Computed values

Se [C2/m, No. 12], at 8 gigapascals by r2SCAN+D3(BJ) (remark: doubtful: the k-mesh, or the interpolation on it, may be too coarse) => enthalpy relative to the R-3m structure 14.09 meV/atom
TiSe₂ [P6₃mc, No. 186], at 4 gigapascals by PET-OMat-S (machine-learned potential) (remark: doubtful: it includes the strain energy of another functional's geometry) => enthalpy relative to the R-3m structure -47.57 meV/atom